crystal & system & method & remark & result \\
\hline
Ru(10$\bar{1}$0) (clean surface) & tetrakis(dimethylamido)hafnium adsorbed on a full inhibitor layer of aniline (bound by aniline → C6H6N* + ½ H2; 3.3 per nm²), less one molecule per cell,, 0.92 nm² supercell, gas pressure 10 Pa & transition-state theory on r²SCAN+rVV10 & not checked against measurements; crowded by its periodic images; r2SCAN+rVV10's magnetism here may be an artefact; with estimated vibrations & log₁₀ of the equilibrium fractional surface coverage of the undissociated molecule at 250 °C, reactions excluded -3.2 \\
a-HfO$_2$ with an OH site density of 6.7 sites/nm² & trimethylindium adsorbed on a full inhibitor layer of aniline (bound by aniline + OH* → C6H6N* + H2O; 4.2 per nm²), less one molecule per cell,, 1.19 nm² supercell, gas pressure 10 Pa & transition-state theory on ωB97M-V//r²SCAN+rVV10 & not checked against measurements; one patch of a glass that a learned potential made; with estimated vibrations & log₁₀ of the equilibrium fractional surface coverage of the undissociated molecule at 250 °C, reactions excluded -4.7 \\
a-SiO$_2$ with an OH site density of 4.1 sites/nm² & MoO2Cl2 adsorbed on a full inhibitor layer of benzoic acid (bound by PhCOOH + OH* → C7H5O2* + H2O; 3.4 per nm²), 1.45 nm² supercell, gas pressure 10 Pa & transition-state theory on optB88-vdW//r²SCAN+rVV10 & not checked against measurements; one patch of a glass that a learned potential made; the slab has a lower form; with estimated vibrations & log₁₀ of the equilibrium fractional surface coverage of the undissociated molecule at 400 °C, reactions excluded -9.1 \\
W(110), with half a layer of O in threefold hollows (2×1) & HfCl4 adsorbed on a full inhibitor layer of aniline (bound by aniline → C6H6N* + ½ H2; 3.5 per nm²), 1.70 nm² cell, gas at 10 Pa & transition-state theory on rev-vdW-DF2//r²SCAN+rVV10 & not checked against measurements; with estimated vibrations & log₁₀ of the equilibrium fractional surface coverage of the undissociated molecule at 250 °C, reactions excluded -10.3 \\
bare TiN(100) surface & tricarbonyl(trimethylenemethane)ruthenium adsorbed on a full inhibitor layer of p-toluidine (bound by toluidine → C7H8N* + ½ H2; 5.6 per nm²), 1.78 nm² supercell, gas pressure 10 Pa & transition-state theory on r²SCAN+rVV10 & not checked against measurements; its electronic state is in doubt; with estimated vibrations & log₁₀ of the equilibrium fractional surface coverage of the undissociated molecule at 250 °C, reactions excluded -10.9 \\
Cu(110) (clean surface) & MoO2Cl2 adsorbed, 1.08 nm² supercell, gas pressure 10 Pa & transition-state theory on rev-vdW-DF2//r²SCAN+rVV10 & this method missed its lab check on desorption; a structure isn't fully relaxed & log₁₀ of the equilibrium fractional surface coverage of the undissociated molecule at 250 °C, reactions excluded 0.0 \\